- SnPbSeTe in P4/nmm: rev-vdW-DF2 formation energy per atom -0.43 eV per atom
- orthorhombic SrCaSe$_{4}$ in Imma, no. 74: PBEsol formation energy per atom -1.27 eV per atom
- tetragonal Y$_{2}$Ni$_{3}$SnGe$_{4}$ in P$\bar{4}$m2, no. 115: r²SCAN formation energy per atom -0.56 eV per atom
- monoclinic W$_{2}$MoS$_{4}$Te$_{2}$ in Cm, no. 8: rev-vdW-DF2 formation energy per atom -0.67 eV per atom
- tetragonal Ni$_{2}$P in I4/mcm, no. 140: BLYP (remark: doubtful: it includes the strain energy of another functional's geometry) formation energy per atom -0.07 eV per atom; vs experiment: Ni2P (P-62m): formation enthalpy = -44 kcal/mol (298 K)
- monoclinic CdMg$_{4}$Se$_{3}$Te$_{2}$ in Cm, no. 8: r²SCAN formation energy per atom -1.18 eV per atom
- orthorhombic PdCoAuIn in Pmmm, no. 47: vdW-DF-cx formation energy per atom -0.05 eV per atom
- tetragonal Pb$_{3}$SiO$_{5}$ in I4/mcm, no. 140: PBEsol formation energy per atom -1.62 eV per atom
- tetragonal Ni$_{2}$GeSi in P4/nmm, no. 129: HSE06 (remark: doubtful: it includes the strain energy of another functional's geometry) formation energy per atom -0.36 eV per atom
- trigonal TiMn$_{2}$S$_{6}$ in P$\bar{3}$m1, no. 164: rev-vdW-DF2 formation energy per atom -0.95 eV per atom
- cubic HfZrCo$_{4}$ in F$\bar{4}$3m, no. 216: SevenNet-l3i5 (machine-learned potential) formation energy per atom -0.38 eV per atom
- monoclinic MgZn$_{5}$STe$_{3}$Se$_{2}$ in Pm, no. 6: HSE06 formation energy per atom -0.79 eV per atom
- CuCo3Ni2 in Amm2: PET-OMat-S (machine-learned potential) formation energy per atom 0.06 eV per atom
- cubic Sc$_{3}$FeN in Pm$\bar{3}$m, no. 221: LDA (remark: doubtful: it includes the strain energy of another functional's geometry) formation energy per atom -0.77 eV per atom
- Pt2Cu3Al5 in P4/mmm: r²SCAN formation energy per atom -0.54 eV per atom
- orthorhombic Pt$_{4}$NiAl$_{2}$Ru$_{3}$ in Amm2, no. 38: r²SCAN (remark: doubtful: it includes the strain energy of another functional's geometry) formation energy per atom -0.35 eV per atom
- Au2CdGeSe2Te2 in Fmm2: PBEsol formation energy per atom -0.08 eV per atom
- Zn3MgO in Pm-3m: HSE06 formation energy per atom -0.08 eV per atom
- tetragonal ZnPb$_{4}$Se$_{4}$Te in I4mm, no. 107: r²SCAN formation energy per atom -0.55 eV per atom
- tetragonal Mn$_{4}$N$_{3}$ in I4/mmm, no. 139: PBEsol (remark: doubtful) formation energy per atom -0.38 eV per atom
- monoclinic CaCoRuGe$_{2}$ in C2, no. 5: SevenNet-0 (machine-learned potential) formation energy per atom -0.51 eV per atom
- TiV2TaSi4 in Pmm2: RPA@r2SCAN (remark: doubtful: it includes the strain energy of another functional's geometry) formation energy per atom -0.31 eV per atom
- VMnFeMg in F-43m: MS-PBEl (remark: doubtful) formation energy per atom 0.09 eV per atom
- orthorhombic Rh$_{3}$Co$_{4}$Ni in Pmm2, no. 25: SevenNet-0 (machine-learned potential) formation energy per atom 0.06 eV per atom
- monoclinic C$_{2}$H$_{5}$F$_{6}$N$_{2}$As in P2$_{1}$/c, no. 14: r2SCAN+D4 formation energy per atom -1.21 eV per atom
- Ag2InGaSe4 in I-4: r²SCAN formation energy per atom -0.44 eV per atom
- tetragonal Hf$_{2}$Ir$_{2}$Co$_{2}$InSn in P$\bar{4}$m2, no. 115: r²SCAN formation energy per atom -0.62 eV per atom
- NbMoRuNi in F-43m: PET-OMat-S (machine-learned potential) formation energy per atom 0.11 eV per atom
- tetragonal CdGa$_{2}$ in I4/mmm, no. 139: LDA formation energy per atom 0.09 eV per atom
- tetragonal Ni$_{5}$Pd in P4/mmm, no. 123, ferromagnetic configuration: PBEsol formation energy per atom 0.04 eV per atom
- tetragonal Ba$_{2}$NiAs$_{2}$ in I4/mmm, no. 139: PET-OMat-S (machine-learned potential) formation energy per atom -0.63 eV per atom
- tetragonal Ti$_{4}$RuRh in P4/mmm, no. 123: PBEsol formation energy per atom -0.58 eV per atom